An isolated sheet of ordered MoS1.5Te0.5 was studied in DFT (PBEsol), where its harmonic mean of the directional hole effective masses equals 1.832 m_0.

A (100)-oriented surface of scandium indium aluminum nitride (Sc2InAl2N5) (C2/m, monoclinic) (17.6 Å thick layer) was studied in DFT (PBEsol), where its specific surface energy equals 2.88 J m-2.